Au7Rh (Fm-3m), on the lattice of Ir7Rh by HSE06 -> D(E) averaged from about 0.2 eV below to about 0.2 eV above EF 0.356 states/eV per atom
MgRh5 (P-62m), +1% equibiaxial strain in (0001) by HSE03 -> D(E) averaged from about 0.2 eV below to about 0.2 eV above EF 0.752 states/eV per atom, strain-induced change in total energy 3.442 meV per atom, ⟨σ∥⟩ (tension positive) 4.019 GPa